| Compound | Symmetry | System | Functional | Remark | Formation energy [eV] |
|---|---|---|---|---|---|
| rhombohedral N5NbZr4 | R-3m, no. 166 | H_i×, 30-atom host supercell, chemical potentials taken from the elemental phases | HSE | doubtful: it includes the strain energy of another functional's geometry | 1.3 |
| monoclinic Al5As4In2Sb3 | Cm, no. 8 | V_In× (next to 3 As and 1 Sb), 42-atom host supercell, chemical potentials taken from the elemental phases | r²SCAN | doubtful | 1.4 |
| monoclinic potassium chloroaurate (KAuCl4) | P21/c, no. 14 | V_Au× (site 2 of 2), 24-atom host supercell, chemical potentials taken from the elemental phases | r²SCAN | doubtful | 3.2 |
| orthorhombic Cr3N4Nb4W | Amm2, no. 38 | V_Nb× (site 2 of 3), 24-atom host supercell, chemical potentials taken from the elemental phases | HSE | doubtful: it includes the strain energy of another functional's geometry | 3.9 |
| monoclinic InO6Sr2Ta | C2/m, no. 12 | Li_i×, 30-atom host supercell, chemical potentials taken from the elemental phases | r²SCAN | - | 2.5 |
| orthorhombic CoHfO8Sr4 | Cmmm, no. 65 | V_O× (next to 1 Co), 28-atom host supercell, chemical potentials taken from the elemental phases | GGA-PBEsol | doubtful | 2.6 |
| tetragonal ordered SrZn2In0.5Al1.5 | P-4m2, no. 115 | Al_i×, 30-atom host supercell, chemical potentials taken from the elemental phases | HSE | doubtful: it includes the strain energy of another functional's geometry | 1.4 |
| Sn4Ge2STe5 | P3m1 | neutral Ge-on-Te antisite (site 1 of 5), 36-atom cell, from the pure elements | r²SCAN | doubtful: the cells may differ in a second way, such as a distortion that only some of them made, so their differences needn't come from the stated change | 1.1 |
| trigonal HfN6Nb2V3 | P3m1, no. 156 | Hf_V× (site 2 of 3), 48-atom host supercell, chemical potentials taken from the elemental phases | HSE | doubtful: it includes the strain energy of another functional's geometry | -1.5 |
| BaAu2SiSe4 | I222 | neutral Ba vacancy, 32-atom cell, from the pure elements | WC | doubtful: it includes the strain energy of another functional's geometry | 6.3 |
| orthorhombic NbReS2Te2 | Imm2, no. 44 | V_Te× (next to 2 Nb and 1 Re), 36-atom host supercell, chemical potentials taken from the elemental phases | GGA-PBEsol | - | 2.0 |
| trigonal Cl6InSb | P312, no. 149 | He_i×, 24-atom host supercell, chemical potentials taken from the elemental phases | mBEEF | doubtful: it includes the strain energy of another functional's geometry | 0.2 |
| hexagonal HfPo | P63/mmc, no. 194 | V_Hf×, hafnium-rich, 36 atoms/cell | r²SCAN | - | -2.5 |
| trigonal tantalum digermanide (TaGe2) | P3212, no. 153 | V_Ta×, germanium-rich, 27 atoms/cell | r²SCAN | - | 1.8 |
| triclinic Cu4MnS7Si2 | P1, no. 1 | V_S× (site 2 of 4), 28-atom host supercell, chemical potentials taken from the elemental phases | r²SCAN | - | 3.0 |
| CaRhAl11 | P-1 | neutral Ca-on-Al antisite (next to 10 Al), 26-atom cell, from the pure elements | r²SCAN | - | 1.5 |
| rhombohedral lithium hexafluoroplumbate(IV) (Li2PbF6) | R3, no. 146 | V_F× (site 1 of 2), 36-atom host supercell, chemical potentials taken from the elemental phases | r²SCAN | - | 3.3 |
| tetragonal PbSSe2Sn2 | I4/mmm, no. 139 | V_Sn×, 30-atom host supercell, chemical potentials taken from the elemental phases | LDA+SOC | doubtful: it includes the strain energy of another functional's geometry | 1.2 |
| Ge4Si3 | Cm | neutral Si vacancy (site 4 of 6), 42-atom cell, Ge-rich | r²SCAN | doubtful: a label or description may not fit the structure that was computed | 3.2 |
| triclinic AlIn6PSb6 | P1, no. 1 | Al_Sb× (site 4 of 6), 28-atom host supercell, chemical potentials taken from the elemental phases | GGA-PBEsol | doubtful | 1.8 |
| tetragonal MoNb5Sn2 | P-4m2, no. 115 | V_Sn×, 32-atom host supercell, chemical potentials taken from the elemental phases | r²SCAN | - | 4.8 |
| hexagonal CaGa2Rh3 | P6/mmm, no. 191 | V_Rh×, 36-atom host supercell, chemical potentials taken from the elemental phases | MACE-MPA-0 (machine-learned potential) | - | 1.2 |
| K2NaInSb2 | Cmce | neutral In vacancy, 24-atom cell, from the pure elements | r²SCAN | - | 2.9 |
| orthorhombic B4MoNbTa2 | Amm2, no. 38 | V_B× (site 2 of 3), 24-atom host supercell, chemical potentials taken from the elemental phases | GGA-PBEsol | - | 2.0 |